First-principles data

ZnSnS2 in P-6m2 by rev-vdW-DF2 (remark: doubtful) → hole effective mass (harmonic mean over directions) 0.511 m₀
VTaAs2Br2, free-standing 2D crystal, -0.5% in-plane biaxial strain by GGA-PBEsol → mean nearest-neighbour distance 2.520 Å, thickness excluding van der Waals radii 3.390 Å, minimum distance from V to its nearest neighbors 2.481 Å, largest V–ligand distance in the first coordination shell 2.577 Å
Sn2GeSi in Pm, -2% uniaxial strain parallel to [001] by r²SCAN → volume 28 A^3/atom
GeSiCSn in P3m1, +1.2% uniaxial strain parallel to [0001] by MACE-MPA-0 (machine-learned potential) → volume 19 A^3/atom
Mo2Se3Te in P3m1, +2.4% biaxial strain parallel to (0001) by PBE+D3(BJ) → out-of-plane strain ε⊥ for the (0001) orientation -0.978 %
SnSSe in Pc by r²SCAN → energy difference ΔE with respect to the I212121 ordered configuration 1.357 meV/atom
Zn2STe in P-4m2, -0.75% biaxial strain parallel to (110) by PET-OMAD-S (machine-learned potential) → volume 23 A^3/atom
FeCo3Pd2 in P3m1 by GGA-PBEsol (remark: doubtful) → D(E) averaged from about 0.4 eV below to about 0.4 eV above EF 1.057 states/eV per atom, near-EF spin polarization -46.08 %